DFT results

CsRbSb2STe3 (P1) / PBE0-1/3 (remark: doubtful: it includes the strain energy of another functional's geometry) / mixing energy relative to Rb2Sb2STe3 and Cs2Sb2STe3 in the P1 structure -3.656 meV per atom